First-principles data

PBEsol ΔSCF on r²SCAN+rVV10 geometries gives a surface Al atom (bonded to 6 Ru and 2 Al, and to F of the adsorbate; 0.2 Å above the adsorbate-free surface's top heavy atom; one of 2 alike) beside intact adsorbed TiF4 on bare, unpassivated (110) RuAl (coverage 1.00 × 10¹⁴ cm⁻²) (remark: its lab check passed, but had no case like this; its calibration, in a metal, may not carry over) a core-level Al 2p3/2 binding energy (from the Fermi level, calibrated to one measured line) of 72.38 eV. r²SCAN ΔSCF on r²SCAN+rVV10 geometries predicts that a surface Al atom (bonded to F and 3 O; 1.6 Å below the adsorbate-free surface's top heavy atom) beside intact adsorbed AlMe2Cl on am-Al2O3 with a surface F concentration of 7.2 at./nm² (coverage 0.90 × 10¹⁴ cm⁻²) (remark: its lab check passed, but had no case like this; one small patch, and a learned potential made the glass; the surface is metastable, as it has a lower form; its calibration, in a metal, may not carry over; a bond of the surface opens) has a core-level Al 2p3/2 binding energy (from the vacuum level of the adsorbate-free surface, calibrated to one measured line) of 81.05 eV. r²SCAN ΔSCF on r²SCAN+rVV10 geometries predicts that a surface Al atom (bonded to 3 N, and to Cl of the adsorbate; 0.1 Å above the adsorbate-free surface's top heavy atom) beside the adsorbed product of the step MoO2Cl2 → MoO2Cl* + Cl* on bare, unpassivated (10-10) AlN (coverage 1.08 × 10¹⁴ cm⁻²) (remark: its lab check passed, but had no case like this; its calibration, in a metal, may not carry over; the product may have lower forms) has a core-level Al 2p3/2 binding energy (from the vacuum level of the adsorbate-free surface, calibrated to one measured line) of 78.51 eV. r²SCAN ΔSCF on r²SCAN+rVV10 geometries gives an Al atom (in AlCl2; bonded to 2 Cl, and to 2 O of the surface) of the adsorbed product of the step O-H* + AlCl3 → O-AlCl2* + HCl on α-cristobalite SiO2(101) with 4.9 single silanols per nm² (coverage 0.61 per nm²) (remark: its lab check passed, but had no case like this; its calibration, in a metal, may not carry over; the product may have lower forms) a core-level Al 2p3/2 binding energy (from the vacuum level of the adsorbate-free surface, calibrated to one measured line) of 81.02 eV. HSE06 ΔSCF on r²SCAN+rVV10 geometries predicts that an Al atom (bonded to F and 2 C) of gaseous fluorodimethylaluminium (AlMe2F) (isolated gas-phase molecule) (remark: its lab check passed, but lacked some of these elements; its calibration, in a metal, may not carry over) has a core-level Al 2p3/2 binding energy (from the vacuum level, calibrated to one measured line) of 80.46 eV. r²SCAN ΔSCF on r²SCAN+rVV10 geometries predicts that a surface Al atom (bonded to 6 Ni and 4 Al, and to O of the adsorbate; level with the adsorbate-free surface's top heavy atom; one of 2 alike) beside intact adsorbed acetone on bare NiAl(110) (coverage 1.08 per nm²) (remark: its lab check passed, but had no case like this; its calibration, in a metal, may not carry over) has a core-level Al 2p3/2 binding energy (from the Fermi level, calibrated to one measured line) of 72.86 eV. PBEsol ΔSCF on r²SCAN+rVV10 geometries gives an Al atom (bonded to 2 C and Cl, and to 3 Ru of the surface) of intact adsorbed AlMe2Cl on pristine Ru(0001) (coverage 0.99 × 10¹⁴ cm⁻²) (remark: its lab check passed, but had no case like this; its calibration, in a metal, may not carry over; at best metastable, as a reacted form is lower) a core-level Al 2p3/2 binding energy (from the Fermi level, calibrated to one measured line) of 72.81 eV. PBEsol ΔSCF on r²SCAN+rVV10 geometries gives an Al atom (bonded to 2 C and Cl, and to O of the surface) of intact adsorbed AlMe2Cl on bare (-111) surface of monoclinic HfO2 (coverage 0.76 × 10¹⁴ cm⁻²) (remark: its lab check passed, but had no case like this; its calibration, in a metal, may not carry over) a core-level Al 2p3/2 binding energy (from the vacuum level of the adsorbate-free surface, calibrated to one measured line) of 78.33 eV. r²SCAN ΔSCF on r²SCAN+rVV10 geometries gives a surface Al atom (bonded to 6 Al, and to N of the adsorbate; 0.6 Å above the adsorbate-free surface's top heavy atom) beside the adsorbed product of the step Hf(NMe2)4 → Hf(NMe2)3* + NMe2* on pristine Al(111) (coverage 0.91 × 10¹⁴ cm⁻²) (remark: its lab check passed, but had no case like this; the product may have lower forms) a core-level Al 2p3/2 binding energy (from the Fermi level, calibrated to one measured line) of 72.77 eV, a core-level Al 2p3/2 binding-energy shift (relative to the substrate's own line) of 0.12 eV, an initial-state part of the Al 2p3/2 shift (relative to the substrate's own line) of -0.02 eV and a final-state (screening) part of the Al 2p3/2 shift (relative to the substrate's own line) of 0.14 eV. RPBE ΔSCF on r²SCAN+rVV10 geometries predicts that an Al atom (bonded to 2 C, and to 3 Ir of the surface) of intact adsorbed AlEt3 on pristine Ir(111) (coverage 0.98 × 10¹⁴ cm⁻²) (remark: its lab check passed, but had no case like this; partly dissociated, with a bond stretched by over 18%; its calibration, in a metal, may not carry over) has a core-level Al 2p3/2 binding energy (from the Fermi level, calibrated to one measured line) of 72.86 eV. HSE06 ΔSCF on r²SCAN+rVV10 geometries predicts that an Al atom (in AlCl2; bonded to 2 Cl, and to 2 O of the surface) of reacted AlCl3 (split into AlCl2 (on O and Zr) and Cl (on Zr)) on bare (-111) surface of monoclinic ZrO2 (coverage 0.75 × 10¹⁴ cm⁻²) (remark: its lab check passed, but had no case like this; its calibration, in a metal, may not carry over; other products may be lower) has a core-level Al 2p3/2 binding energy (from the vacuum level of the adsorbate-free surface, calibrated to one measured line) of 79.42 eV. RPBE ΔSCF on r²SCAN+rVV10 geometries predicts that an Al atom (bonded to 3 C, and to N of the surface) of intact adsorbed AlMe3 on bare, unpassivated (100) TiN (coverage 0.86 × 10¹⁴ cm⁻²) (remark: its lab check passed, but had no case like this; its calibration, in a metal, may not carry over) has a core-level Al 2p3/2 binding energy (from the Fermi level, calibrated to one measured line) of 73.39 eV.